[AM05] Zr3Ti3GaBiSb (space group P-6, No. 174) (remark: doubtful: it includes the strain energy of another functional's geometry): energy of mixing from Zr3Ti3GaSb2 and Zr3Ti3GaBi2 in the P-62m structure = 1.672 meV/atom